Q: What does r2SCAN+rVV10//rev-vdW-DF2 give for the elementary step C2H2* → 2CH* on CoSi2(110) (Co/Si-terminated) (remark: the same calculation in rev-vdW-DF2 missed its lab check)?
A: The activation energy from the adsorbed reactant is 2.01 eV and the ETS − E(gas-phase reactant) is -1.02 eV.

Task: estimate the RPBE//r2SCAN+rVV10 result for the reaction SiHCl* → SiCl* + H* (decomposition of an adsorbed fragment; the group's H moves to a surface Ge atom that is bonded to its site) bridging neighbouring atoms of two dimers in one row (Ge and Ge) on otherwise adsorbate-free Si(001)-(2×1) capped by one monolayer of Ge (in-plane supercell area 2.36 nm²) (remark: r2SCAN+rVV10 missed its lab check on barriers; the reference surface relaxed to a lower form).
Answer: activation energy barrier (Ea) 0.85 eV

Task: estimate the r2SCAN+rVV10 result for the reaction O-H* + GeH4 → O-GeH3* + H2 (first ligand exchange) on α-cristobalite SiO2(101) surface with 4.9 single silanol groups/nm² (A_cell = 1.63 nm²) (remark: not checked against measurements).
Answer: adsorption energy prior to reaction (negative values indicate binding) -0.23 eV, energy of reaction ΔEr (reactants and products both separated) -0.21 eV, energy change on going from infinitely separated reactants to surface-bound products, before any desorb -0.27 eV and desorption energy of the gas-phase product 0.06 eV

Q: What does DFT (r2SCAN) give for an O atom (bonded to 2 Ga and 2 Zn; 3.95 Å from the defect) at an O vacancy with one H 2.9 Å away (charge -1; as H on metal; the missing O was bonded to 3 Ga; the metals nearest to the vacant site are Ga at 1.5 Å, Ga at 1.6 Å, Ga at 2.1 Å, Ga at 3.1 Å and Ga at 3.5 Å) in amorphous Ga-Zn oxide (Ga:Zn = 5:1) (remark: not checked against measurements; a learned potential made the glass; metals trap two of the electrons; without the cell's charged background, about 0.2 eV higher per unit of positive charge; with the core hole its sign may differ)?
A: The O 1s BE shift (initial state only) vs. mean O BE of the defect-free film is 0.05 eV and the ΔEB(O 1s, initial state) with respect to the same site in the defect-free cell is -0.06 eV.

Task: estimate the hybrid DFT (HSE06) result for Nb on Zr's site next to Y on Zr's site in monoclinic ZrO2 in P21/c (charge +1, spin 1/2, about C1 symmetry, nucleus: O with 2 Zr at 2.17 to 2.19 Å and 1 Y at 2.36 Å, with the most spin).
Answer: ¹⁷O A-tensor eigenvalue of smallest magnitude 78.4 MHz, oxygen-17 hyperfine interaction tensor eigenvalue with the middle absolute value 79.1 MHz, largest-magnitude principal value of the ¹⁷O hyperfine tensor -287 MHz and A_iso^core(¹⁷O) 103 MHz

Task: estimate the rev-vdW-DF2 result for Ru(dmbd)(CO)3 adsorbed on Ru(10-15) precovered with 5.9 O per nm² (1.69 nm² cell, dmbd: 2,3-dimethylbutadiene) (remark: this method missed its lab check on clean surfaces; the search may have missed a lower arrangement of the layer).
Answer: surface binding energy of the adsorbate, Eb (negative if bound) -3.24 eV

Task: estimate the hybrid DFT (HSE06) result for Cl on C's site next to vanadium (V, which isn't a vacancy) on Si's site in 4H-SiC in P63mc (4H polytype, charge +3, spin 1/2, on the quasi-cubic site of C and the quasi-cubic site of Si, about Cs symmetry, nucleus: C with 3 Si at 1.87 to 1.92 Å and 1 V at 1.88 Å, 1.88 Å from the atom with the most spin).
Answer: isotropic ¹³C hyperfine coupling constant -18.1 MHz, ¹³C anisotropic hyperfine parameter b (A∥ = a + 2b) -2.33 MHz, spin density integrated over the atom's Voronoi cell -0.051 electrons, s-orbital spin population in the atom's PAW sphere -0.004 electrons and spin-up minus spin-down p occupation in the atom's PAW sphere -0.035 electrons

Q: What does HSE06 on r2SCAN+rVV10 geometries give for antimony-doped 2H-WSe2 (P63/mmc) at a doping level of 6.7×10²⁰ atoms/cm³ (2.08% Se-site substitution) (layered bulk, neutral dopants in a periodic supercell, undoped r2SCAN+rVV10 lattice parameters, without SOC) (remark: not checked against measurements; the sampled k-points may miss some valleys)?
A: The Fermi level position below the valence band maximum is 0.256 eV and the E_CBM − EF is 1.670 eV.

Q: What does DFT (r2SCAN) give for a Ga atom (bonded to 5 O at 1.81 to 2.18 Å) in amorphous-phase Ga2O3 (no defects, quench #8) (remark: such values missed their lab check; a learned potential made the glass)?
A: The quadrupole interaction constant C_Q of the ⁷¹Ga nucleus is -13.2 MHz and the EFG tensor asymmetry is 0.58.

Task: estimate the r2SCAN+rVV10 on r2SCAN geometries result for an Mo atom inserted into amorphous MgAl2O4 (q = +2, EF = Eg/2 above the VBM, average of the lowest-energy sites of all cells) (remark: not checked against measurements; a learned potential made the glass).
Answer: insertion energy relative to bulk Mo 3.16 eV and solution energy with a gas-phase Mo atom as reference -2.83 eV

Task: estimate the ωB97M-V/C-PCM//B3LYP-D4 result for the titanium silicate model compound SiF3-OTi(OH)3 undergoing Si–O cleavage by HF in aqueous medium (3 extra explicit H2O, [etchant] = 1 M, associative pathway) (remark: this method missed its lab check; includes the metal's uptake of water; the metal may hold too few waters; forms with a further bridge, which can be much lower, were left out).
Answer: G(reactant complex) − G(separated reactants) at 25 °C 12.1 kJ mol⁻¹, Gibbs free energy of the first transition state (Si-F bond formation) relative to the separated reactants at 25 °C 13.5 kJ mol⁻¹, ΔG of the first intermediate (adduct) vs. separated reactants at 25 °C -21.0 kJ mol⁻¹, ΔG(TS2, 2 H transfers) vs. separated reactants at 25 °C 34.9 kJ mol⁻¹, relative Gibbs energy of the adduct INT2 (25 °C, separated reactants as zero) 7.8 kJ mol⁻¹ and TS3 free energy referenced to the free reactants (Si-O bond making, 25 °C) 2.1 kJ mol⁻¹

Task: estimate the TASK on r2SCAN geometries result for ZnSe (space group F-43m) doped with I to 1.4×10²¹ cm⁻³ (6.25% substitution of Se) (periodic dopants in charge state q = 0, undoped lattice parameters from r2SCAN, w/o SOC) (remark: not checked against measurements; the sampled k-points may miss some valleys).
Answer: Fermi energy measured from the bottom of the conduction band 1.196 eV

Q: What does HISS give for O vacancy with added Cl near the amorphous HfO2/amorphous InGaZnO4 interface (0.0 Å into the a-HfO2 from interface 1) (remark: one site in one model; shallow levels aren't counted; includes a wider rearrangement of the stack)?
A: The stable charge q between the valence and conduction band edges of a-InGaZnO4 is 1 e.

Q: What does r2SCAN+rVV10 give for the reaction Ga(CH3)2* → GaCH3* + CH3* (decomposition of an adsorbed fragment; the group's CH3 moves to a surface Si atom that is three or more bonds from its site, and its Ga atom bonds to a surface Si atom that is two bonds from its site) at the two atoms of one dimer (Si-Ga(CH3)2 and Si-CH3) on otherwise clean silicon (001)-(2×1) surface (in-plane supercell area 2.36 nm²) (remark: the reference surface relaxed to a lower form)?
A: The lower bound on the size of the imaginary frequency along the reaction coordinate at the TS is 179 cm^-1.

Q: What does hybrid DFT (HSE06) give for substitutional tungsten on the hafnium site paired with substitutional lanthanum on the zirconium site in ordered Hf0.5Zr0.5O2 in Pc (polar orthorhombic phase, Hf and Zr in alternate (001) planes, charge -3, spin 1, about C1 symmetry, nucleus: La with 8 O at 2.22 to 2.65 Å, part of the defect, 3.66 Å from the atom with the most spin)?
A: The spin density integrated over the atom's Voronoi cell is 0.008 electrons, the integrated d spin density inside the atomic PAW sphere is 0.004 electrons and the Nf↑ − Nf↓ in the atom's PAW sphere is 0.002 electrons.

Task: estimate the hybrid DFT (HSE06) result for substitutional tellurium on the antimony site in cubic ordered AlSb0.125As0.875 in F-43m (alloy with ordered site occupancies).
Answer: closest tellurium–aluminum distance, charge state +1 2.67 Å and Te dopant offset from the lattice site at q = +1 0.01 Å

Task: estimate the ωB97X-D3(BJ) result for the reactant complex of the gas-phase abstraction Pt(acac)2 + O → Pt(CH3C(O)CHC(CH2)O)(acac) + OH (triplet; acac: acetylacetonate).
Answer: S − ΣS(free reactants) at 298 K, 1 bar -96.1 J/(mol K), d(C–O) of the additional bond between the reactants 2.32 Å, order of the additional carbon-oxygen bond between the two reacting species from Mayer analysis 0.25, overall charge on the first reactant's atoms by Hirshfeld (stockholder) partitioning 0.12 e and fragment spin population of reactant 1 0.26

Task: estimate the DD-PBE0 on HSE06 geometries result for substitutional zirconium on the aluminum site paired with substitutional lanthanum on the aluminum site in sapphire (Al2O3) (charge -1, spin 1, about C1 symmetry, nucleus: Al with 6 O at 1.73 to 2.03 Å, 3.32 Å from the atom with the most spin).
Answer: ²⁷Al nuclear quadrupole coupling constant (NQCC) -11.3 MHz and spin density integrated over the atom's Voronoi cell 0.005 electrons

Task: estimate the r2SCAN on r2SCAN+rVV10 geometries result for a surface O atom (bonded to 2 Hf, and to Hf of the adsorbate; 2.2 Å below the adsorbate-free surface's top heavy atom) beside the adsorbed product of the step O-H* + O-Hf(NMe2)3* → (O)2Hf(NMe2)2* + HNMe2 (earlier: Hf(NMe2)4 binds at O-H and loses NMe2 as HNMe2) on non-crystalline HfO2 carrying 6.7 OH per nm² of surface (surface concentration Γ = 0.84 nm⁻²) (remark: one small patch, and a learned potential made the glass; the product may have lower forms).
Answer: Bader charge on O in the ground state -1.28 e and final-state Bader charge of O, including the core-hole charge -0.77 e

Q: What does optB88-vdW//rev-vdW-DF2 give for CH3CCCCH2* → CH3CC* + CH2C* on the Al/Rh-terminated RhAl(110) surface with 15.8 preadsorbed Al atoms/nm² (slab cell with a surface area of 1.01 nm²) (remark: the same calculation in rev-vdW-DF2 missed its lab check on clean surfaces' barriers; the surface itself rearranges; only an estimate, as no saddle converged)?
A: The activation energy from the adsorbed reactant is 1.32 eV and the reverse reaction barrier with respect to separately adsorbed products is 1.40 eV.

Task: estimate the r2SCAN+rVV10 result for a Cl atom (bonded to Mo; one of 3 alike) of intact adsorbed MoOCl4 on p(2×1)-O/Mo(110) (0.5 ML, threefold hollow) (surface concentration Γ = 0.89 nm⁻²) (remark: partly dissociated, with a bond stretched by over 18%; at best metastable, as a reacted form is lower).
Answer: Cl-Mo bond distance 2.26 Å and vertical position with respect to the top non-H surface atom prior to adsorption 3.2 Å

Q: What does DFT (r2SCAN) give for Ta substituting for Ti at the (113) twin boundary in C54 TiSi2 (one solute atom per 0.72 nm², with a the shortest axis and c the longest) (remark: not checked against measurements)?
A: The min E_seg vs. substitutional solute in bulk TiSi2 (E_seg < 0: segregation favored) is 0.13 eV.

Task: estimate the r2SCAN molecular dynamics result for one impact of a neutral 25 eV Ar atom on rearranged form of bare β-Si3N4(0001) (incident along the normal, aimed at a point 0.1 Å from the highest atom, which is N, on a line that passes 0.10 Å from N at the top and 1.47 Å from Si 0.6 Å below the top, slab at 0 K, depths below the host's highest atom, negative above it) (remark: one trajectory, not a mean).
Answer: projectile nearest-neighbour distance after 57.2 fs 2.22 Å, projectile nearest-neighbour distance after 97.9 fs 2.41 Å, projectile nearest-neighbour distance after 165 fs 2.91 Å, projectile nearest-neighbour distance after 215.3 fs 3.51 Å, projectile nearest-neighbour distance after 265.8 fs 3.36 Å and projectile nearest-neighbour distance after 317.6 fs 3.64 Å

Q: What does PBEsol ΔSCF on r2SCAN+rVV10 geometries give for an N atom (bonded to 2 N, and to Ta of the surface) of intact adsorbed benzotriazole on TaN(100) (cubic, clean, distorted) (surface concentration Γ = 0.65 nm⁻²) (remark: not checked against measurements; the thin slab distorts; the surface is metastable, as it has a lower form; the slab is probably too thin, so it may be 0.4 eV off)?
A: The core-level N 1s binding-energy shift (relative to N bonded to 2 N in gaseous benzotriazole, after adding the adsorbate-free surface's work function) is -3.42 eV.

Task: estimate the DFT (PBEsol) result for the band of the Si-O stretch of O bonded to Ga and Si (one mode per cell) at the reacting site before the step O-Si(SiCl3)Cl2* + H2O → O-Si(SiCl3)Cl(OH)* + HCl (earlier: Si2Cl6 binds at O-H and loses Cl as HCl; SiCl3 = trichlorosilyl) on amorphous InGaZnO4 surface carrying 6.9 × 10¹⁴ OH/cm² (1.2 nm² per periodic cell) (remark: such values missed their lab check in r2SCAN+rVV10; one small patch, and a learned potential made the glass).
Answer: harmonic wavenumber 1043 cm^-1

Q: What does DFT (PBEsol) give for C substituting for Si at the coincidence interface of C54 TiSi2(001) with Ta-terminated WC-type TaN(0001) (one solute atom per 1.38 nm², matched at 7:19 surface cells, rotated by 4.2°, TaN strained by -1.2% and -1.8%, with a the shortest axis and c the longest) (remark: the same calculation in r2SCAN missed its lab check; an idealized interface, with no sites tried inside the TaN; a lower, rearranged form on a fracture surface isn't counted; may depend strongly on the coverage; the conductor would break within itself first)?
A: The Δ(2γ_int) per solute atom in the Rice-Wang model, solute on the TaN fracture surface (negative = embrittling) is -0.29 eV.

Q: What does DD-RSH-CAM give for substitutional manganese on the bismuth site in monoclinic BiSbTe3 in P2/m (alloy with ordered site occupancies) (remark: a further charge may be stable; this method missed its lab check)?
A: The most positive stable charge state is 0.00 e and the lowest stable charge state q is -1 e.

Q: What does LAK on r2SCAN geometries give for an O atom (bonded to 2 In, 1 Ga and 1 Zn; 2.88 Å from the defect) at an O vacancy holding one H (charge +1; as H on metal; the missing O was bonded to 3 In; nearest metals In at 2.1 Å, In at 2.3 Å, In at 2.5 Å, Zn at 3.4 Å and In at 3.5 Å) in amorphous In-Ga-Zn oxide (In:Ga:Zn = 5:1:6) (remark: such values missed their lab check; a learned potential made the glass)?
A: The ¹⁷O NMR quadrupolar coupling parameter C_Q is 3.46 MHz.

Q: What does DFT-LDA give for ferroelectric orthorhombic (Pca2_1) HfO2 with 3.12% uncompensated oxygen vacancies (per O site) ((001) film, in-plane strain -2% (biaxial), Hf32O62 cell, uniform P → −P with polar and spacer layers swapped) (remark: the same calculation in r2SCAN+rVV10 missed its lab check; real films switch at far lower fields)?
A: The intrinsic coercive field from the maximum slope of the switching path, forward is 19.0 MV/cm and the backward intrinsic coercive field (maximum-slope estimate from the switching path) is 15.7 MV/cm.

Q: What does DFT (r2SCAN) give for a Ga DB (N_3 back-bonds) with added H near the Si3N4/GaN(1-100) interface (in the GaN, 0.6 Å away from interface 1) (remark: one site in one model; a metastable level in HSE06; a lower structure may be missing; the carrier is trapped on other atoms nearby; the same calculation in HSE06 missed its lab check)?
A: The Et − Ev (+1/0), GaN is 0.75 eV.

Task: estimate the PBEsol on r2SCAN geometries result for Na on Ta's site in amorphous Ta39Al14N47 (mean over sites) (remark: not checked against measurements; a learned potential made the glass; only 2 sites gave a value; sites were chosen for an easy hop of the host's atom).
Answer: solute–vacancy binding energy for an adjacent Ta vacancy (positive = attraction) -0.60 eV, vacancy-mediated migration barrier into an adjacent Ta vacancy 0.47 eV and ΔQ relative to Ta self-diffusion (ΔEm − Eb, vacancy mechanism, Eb > 0 for attraction) -0.65 eV

Task: estimate the LAK on r2SCAN geometries result for SiGe (F-43m) with Be replacing 1.56% of the Si atoms (3.7×10²⁰ cm⁻³) (atomically ordered alloy, neutral dopants on a regular lattice, r2SCAN cell of the dopant-free crystal, SOC off) (remark: not checked against measurements).
Answer: energy of the L-point electron valley measured from the conduction-band edge, without doping 0.451 eV and doping-induced shift of the L valley relative to the conduction band edge -0.006 eV